DFT results

Q: What does GGA-PBEsol give for BaH6Pb (space group R-3m) (under 8 GPa)?
A: The mean atomic volume is 11.1 Å^3/atom.

Q: What does GGA-PBEsol give for O4TiZr (space group P2/c) (+2.4% (001) biaxial strain, out-of-plane dimension fixed)?
A: The average nearest-neighbor distance is 1.991 Å, the minimum distance from Zr to its nearest neighbors is 2.089 Å and the longest center-to-vertex distance in the Zr coordination polyhedron is 2.124 Å.

Q: What does GGA-PBEsol give for InSc2BN4 (space group Cm) (-0.75% biaxial strain in the (010) plane)?
A: The unit cell dimension a is 11.31 Å, the cell parameter along the b axis is 3.469 Å, the unit cell dimension c is 5.694 Å, the crystal density is 4.592 g/cc, the average nearest-neighbor distance is 1.830 Å and the minimum distance from Sc to its nearest neighbors is 2.016 Å.

Q: What does GGA-PBE give for L10 CoPt (space group P4/mmm) (treated as non-magnetic)?
A: The near-Fermi-level density of states (DOS, window half-width ≈ 0.4 eV) is 2.204 states/eV per atom, the orientationally averaged unscreened plasma frequency is 7.615 eV, the intraband plasma energy for polarisation parallel to the basal plane is 7.683 eV, the ωp ∥ c is 7.478 eV, the product of resistivity and electron mean free path, averaged over directions is 2.984 10⁻¹⁶ Ω m² and the ρ0λ within the basal plane is 2.931 10⁻¹⁶ Ω m².